Compound, Symmetry, Case, Method, Remark, Result
an isolated pair of neutral S and Cs atoms, -, "lowest electronic state found, head-on collision, by centre-of-mass energy", scalar-relativistic CCSD(T), not checked against measurements, minimum internuclear distance at a collision energy of 1000 eV 0.587 Å
AlF3/α-AlF3(01-12) with one AlF3 unit added, -, "reaction AlI2* + F* + HI(g) → AlI3* + HF(g) at the added Al atom (originally bonded to 5 F), 1.92 nm² cell", HSE06-D3(BJ)//r2SCAN+rVV10, not checked against measurements; a state may be metastable, reaction energy of the ligand's uptake 0.31 eV
rupture of the Si–N linkage upon HF2⁻ attack on Si(NHSiH3)2(NH2)–NH2 (a molecular model of silicon nitride) in aqueous media, -, "3 further explicit waters, etchant at 1 mol/L, associative path", ωB97M-V/C-PCM//B3LYP-D4, this method missed its lab check, "ΔG(separated reactants → reactant complex) at 25 °C 36.4 kJ mol⁻¹; ΔG of TS1 for Si-F bond formation at 25 °C with respect to the separate reactants 52.3 kJ mol⁻¹; Gibbs energy change from the separated reactants to the first intermediate (adduct) at 25 °C -8.8 kJ mol⁻¹; second-intermediate free energy referenced to the free reactants (adduct, 25 °C) -11.4 kJ mol⁻¹; G(TS2) − G(separated reactants) for the Si–N bond-breaking step at 25 °C 2.1 kJ mol⁻¹; relative Gibbs energy of the post-reaction complex (25 °C, separated reactants as zero) -49.1 kJ mol⁻¹"
Si–Si backbond rupture by HF2⁻ in an aqueous medium at a Si(100) site modeled as SiH(OH)-Si on an edge of a Si10 cage with H termination, -, "3 further explicit waters, etchant at 1 mol/L, associative path", ωB97M-V/C-PCM//B3LYP-D4, this method missed its lab check, "ΔG(separated reactants → reactant complex) at 25 °C 22.0 kJ mol⁻¹; ΔG_TS1 vs. isolated reactants (Si–F bond making plus 2 H transfers, T = 25 °C) 53.3 kJ mol⁻¹; Gibbs energy change from the separated reactants to the first intermediate (adduct) at 25 °C 38.1 kJ mol⁻¹; G_rel of intermediate 2 after bond scission and attachment of a new group to the center (25 °C, reference: separated reactants) 36.2 kJ mol⁻¹; ΔG‡ for H transfer via TS3 measured from the separated reactants at 25 °C 46.6 kJ mol⁻¹; relative Gibbs energy of the post-reaction complex (25 °C, separated reactants as zero) -84.5 kJ mol⁻¹"
NiAl, Pm-3m, "in shear on (123) along [-1-11], other stresses relaxed", GGA-PBEsol, not checked against measurements, engineering shear strain at peak shear stress 38.5 %
5-atom tin nucleus on the clean TiN(100) surface, -, "lowest form found, unreacted with the surface", RPBE, "the same calculation in r2SCAN+rVV10 missed its lab check; a larger cell may hold a lower, longer shape; the program warned about an electronic state", binding energy per atom relative to isolated adatoms (positive = bound) 0.45 eV; energy required to detach a single atom from the cluster onto the bare surface as an isolated adatom 0.98 eV; energy released per atom on forming the adsorbed cluster from free gas-phase atoms (positive if exothermic) 2.55 eV; energy cost of dividing into two surface-bound clusters with 3 and 2 atoms 0.73 eV
post-reaction complex of the gas-phase protolysis Rh(CH2CHCH2)(CO)2 + HCOOH → Rh(HCOO)(CO)2 + CH3CHCH2, -, singlet, ωB97X-D3(BJ), -, entropy change from the isolated reactants at 298 K and 1 bar -158.2 J/(mol K); total Hirshfeld charge of the reactant 1 fragment 0.34 e
low-density non-crystalline InGaZnO4 (mass density 5.24 g/cm³), -, "O atom (bonded to 3 Ga; 2.84 Å from the defect) at interstitial H (charge -1; as H on metal; nearest metals Ga at 1.6 Å, Zn at 1.7 Å, In at 3.3 Å, Ga at 3.4 Å and In at 3.4 Å)", r²SCAN, "not checked against measurements; a learned potential made the glass; usually not the lowest form at this charge; without the cell's charged background, about 0.2 eV higher per unit of positive charge; with the core hole its sign may differ", "initial-state ΔBE(O 1s) vs. the O mean in the defect-free film 0.45 eV; O 1s binding energy shift in the initial-state approximation, relative to the same atom without the defect -0.18 eV"
bare p(2×2)-reconstructed Si0.5Ge0.5(100) surface with buckled dimers, -, "one impact of a neutral 25 eV Ar atom, incident along the normal, on a line that passes 0.80 Å from Ge at the top and 1.81 Å from Ge 1.5 Å below the top, slab at 0 K", r2SCAN molecular dynamics, "not checked against measurements; a longer run might end differently; one trajectory, not a mean", "number of the slab's bonds left broken (between the atoms that remain, after relaxing) 4; number of new bonds in the slab (between the atoms that remain, after relaxing) 4"
sapphire (alumina), -, "C–N complex (CO–NO), charge -1", r²SCAN, -, q_Bader(O) averaged over 2 atoms 2.6 Å from the defect center -1.68 e; net Bader charge of one aluminum atom located 2.6 Å from the centre of the defect 2.48 e; net Bader charge of one oxygen atom located 3.0 Å from the centre of the defect -1.69 e; net Bader charge of one aluminum atom located 3.4 Å from the centre of the defect 2.50 e; q_Bader(O) averaged over 2 atoms 3.5 Å from the defect center -1.68 e; net Bader charge of one aluminum atom located 4.2 Å from the centre of the defect 2.50 e
"P-substituted 4H-SiC (P63mc, 2.08% of C atoms replaced, dopant density 1.0×10²¹ cm⁻³)", -, "periodic array of neutral dopants, site beside 4 Si (hexagonal), at the undoped r2SCAN lattice, site symmetry 3m, no spin-orbit coupling", TASK on r2SCAN geometries, "not checked against measurements; another form is close in energy, and other methods may prefer it", number of free electrons per dopant atom 1
"O-site vacancy in amorphous quaternary In–Ga–Zn–O, In:Ga:Zn = 1:4:1", -, "32 sampled sites that can trap electrons, Fermi level at the conduction band minimum", HSE06 (relaxed in HSE06), a learned potential made the glass; not checked against measurements, fraction of sites with thermodynamically stable charge state 0 69 %; fraction of sites with thermodynamically stable charge state +2 31 %
one In atom on a perfect InSe monolayer without a substrate, -, at the transition state for passing through, r2SCAN+rVV10, -, vertical distance from the sheet midplane 2.87 Å; In Bader charge 0.54 e; atomic moment of indium by Hirshfeld analysis 0.07 μ_B; spin moment of the whole cell (N↑ − N↓) 1 μ_B; r_min(In–Se) 2.60 Å; shortest In–In interatomic distance 2.87 Å
gas-phase reaction CoI(CO)4 → Co(CO)4 + I, -, -, a collision-limit estimate on r2SCAN-D4//PBE0-D3(BJ), not checked against measurements, "log10 k∞ (s⁻¹), upper bound, 200 °C -0.3; log10 k∞ (s⁻¹), upper bound, 300 °C 2.7; log10 k∞ (s⁻¹), upper bound, 400 °C 4.9"
silanol-terminated α-quartz SiO2(0001) slab (geminal SiOH: 9.7 nm⁻²), -, "C atom (in C3H10N, which has no bond to the surface; bonded to 3 H and N) of reacted HNEtMe (turned into C3H10N (with H from the slab, with no bond to the surface)), coverage 0.70 per nm²", PBEsol ΔSCF on r2SCAN+rVV10 geometries, not checked against measurements; other products may be lower, core-level C 1s binding-energy shift (relative to C bonded to 3 H and N in gaseous HNEtMe) 0.97 eV
bixbyite indium oxide, "Ia-3, no. 206", "F–N complex (FO–NO), charge +1, spin 1/2, about C1 symmetry, nucleus: O with 4 In at 2.17 to 2.22 Å, 2.91 Å from the atom with the most spin", HSE, -, smallest-magnitude principal value of the ¹⁷O hyperfine tensor -1.22 MHz; ¹⁷O principal hyperfine coupling constant (middle by magnitude) -1.84 MHz; largest-magnitude principal value of the ¹⁷O hyperfine tensor -23.3 MHz; A_iso^core(¹⁷O) 5.76 MHz
dissociation AlH(Me-amd)* → AlH* + Me-amd* on the Al/Co-terminated CoAl(110) surface, -, "Me-amd: N,N'-dimethylacetamidinate", rev-vdW-DF2, this method puts whole depositions too far uphill, "reaction energy relative to isolated adsorbed species, without coadsorbate interactions 0.75 eV"
surface step SiCl2I(ads) → SiCl2(ads) + I(ads) on CsCl-structured RuSi(110) with mixed Ru/Si termination, -, -, harmonic transition-state theory on optB88-vdW//rev-vdW-DF2, the same calculation in rev-vdW-DF2 missed its lab check on barriers; the saddle has no imaginary mode on a rigid slab, "log₁₀ of the forward rate constant kf (s⁻¹) at 200 °C 10.0; log₁₀ of the forward rate constant kf (s⁻¹) at 300 °C 10.5; log₁₀ of the forward rate constant kf (s⁻¹) at 400 °C 10.8; log10(k_rev/s⁻¹) at 300 °C, per site at unit coverages 9.1"
"OH- and NH-terminated β-Si3N4(0001) (6.0 OH/nm², 6.0 NH/nm²)", -, "reaction N-H* + Hf(NO3)4 → N-Hf(NO3)3* + HNO3, 1.50 nm² cell, gas at 10 Pa", transition-state theory on r2SCAN+rVV10, this method missed its lab check on sticking probabilities; includes a surface proton's move; other bonds change too; the slab has a lower form; with estimated vibrations, "common logarithm of the net per-site reaction rate in s⁻¹ at 150 °C, competition from other reactions ignored -15.3; common logarithm of the net per-site reaction rate in s⁻¹ at 250 °C, competition from other reactions ignored -10.1; common logarithm of the net per-site reaction rate in s⁻¹ at 350 °C, competition from other reactions ignored -7.7; common logarithm of the net per-site reaction rate in s⁻¹ at 450 °C, competition from other reactions ignored -7.0"
freestanding ZnO thin film with (0001) orientation and 2 cation layers derived from the wurtzite structure (P63mc), -, "2×2 cell, with 2 × (F⁻ added on the positive face and H⁺ added on the negative face) per 36 Å² cell", one-shot HSE06 on r2SCAN+rVV10 orbitals and geometries, this method missed its lab check; sensitive to the arrangement of H; the k-mesh can miss a band edge, "ionization energy from the bulk VBM at the positive polar surface 7.88 eV; IP (bulk VBM, P⁻ surface) 6.24 eV"
the gas-phase reaction Hf(NHtBu)4 → Hf(NH2)(NHtBu)3 + Me2C=CH2, -, -, r2SCAN-D4//PBE0-D3(BJ), not checked against measurements, Δ‡H at 298 K (one step) 279.6 kJ mol⁻¹
unsupported (100) nanosheet comprising 6 cationic layers of m-Hf0.5Zr0.5O2 (P21/c), -, "Hf and Zr in alternate planes, at -3% biaxial strain, bare", HSE06 on r2SCAN+rVV10 geometries, not checked against measurements; the k-mesh can miss a band edge, "χ (bulk CBM, two-surface average) 2.76 eV"
amorphous In-Ga oxide (In:Ga = 1:1), -, "O atom (bonded to 2 In and 2 Ga; 2.76 Å from the defect) at an O vacancy holding one H (charge +1; as H on metal; the missing O was bonded to 1 In and 2 Ga; nearest metals Ga at 1.8 Å, In at 2.0 Å, Ga at 2.7 Å, Ga at 3.0 Å and In at 3.2 Å)", LAK on r2SCAN geometries, such values missed their lab check; a learned potential made the glass, NQCC C_Q for ¹⁷O -2.79 MHz
wurtzite Al0.75Sc0.25N with 8.33% Ga on the cation sublattice, -, "(0001) film at +2% biaxial strain, one quasi-random Al32Sc12Ga4N48 cell, single domain", r2SCAN+rVV10, this method missed its lab check, "d33,f along the film normal 13.14 pm/V"
hexagonal tantalum diboride, -, "(11-20) top surface, current along [0001], single crystal with fully diffuse surfaces", r2SCAN + a Boltzmann size-effect model, not checked against measurements; its bulk resistivity comes from a calculation that missed its lab check, "ρ_film (5 nm, 295 K) 16.8 μΩ cm; ρ_film (10 nm, 295 K) 13.8 μΩ cm; ρ_film (20 nm, 295 K) 12.4 μΩ cm"
Pca2₁ ZrO2 with 6.25% Ce on the cation sites, -, "(001) film at -2% biaxial strain, one quasi-random Zr30Ce2O64 cell, single domain, axis 1 the long one and 3 along the polarization as counted from fluorite", r2SCAN+rVV10, not checked against measurements, C11 430 GPa; C22 387 GPa; C33 400 GPa; C23 148 GPa; C13 139 GPa; C12 195 GPa
"HfO2, polar orthorhombic phase (Pca21)", -, "(111) film at +3% biaxial strain, single domain, axis 1 the long one and 3 along the polarization as counted from fluorite", r2SCAN+rVV10, -, piezoelectric tensor component e33 at fixed internal coordinates 0.59 C/m2; internal-relaxation part of the piezoelectric stress coefficient e33 -2.39 C/m2; C33 (clamped-ion) 432 GPa
cleavage of the free Sb(SH) cation into Sb⁺ and a neutral SH fragment, -, -, ωB97M-V//ωB97X-D3(BJ), not checked against measurements; an atom's spin-orbit lowering may be too small, reaction energy for dissociation at 0 K 3.12 eV
H-terminated Si(111) (one H per top Si atom) with 5.2 HF per nm² adsorbed, -, "removal of one surface atom as SiF2(g), 1.15 nm² cell", r2SCAN+rVV10, "not checked against measurements; a rebuilt layer, which a real surface needn't reach; an upper bound", "energy of removal at the most favourable site found, using surface ligands where any are needed 1.59 eV"
heavily Al-doped Si3Ge (P-4m2) with 6.25% substitution on the Ge sublattice (7.5×10²⁰ cm⁻³), -, "ordered alloy, periodic array of neutral dopants, at the undoped r2SCAN lattice, no spin-orbit coupling", LAK on r2SCAN geometries, the same calculation in HSE06 missed its lab check, "calculated bandgap shift upon doping, measured between the host-like band edges -0.031 eV"
β-gallium oxide, -, "C–C complex (CO–CO), charge -2, at a 3-fold site of O, Ci but nearly C2h symmetry, local vibrational mode: the highest of 3, shared by the defect's C and C", r²SCAN, "its lab check passed, but had no case like this", harmonic isotopic shift Δν of the doubly labelled ¹³C₂ defect relative to the ¹²C₂ defect -34.5 cm⁻¹
Ru(10-11) with adsorbed CH3CHCHC, -, -, r2SCAN+rVV10//rev-vdW-DF2, the same calculation in rev-vdW-DF2 missed its lab check, formation energy relative to CH4(g) and H2(g) 2.54 eV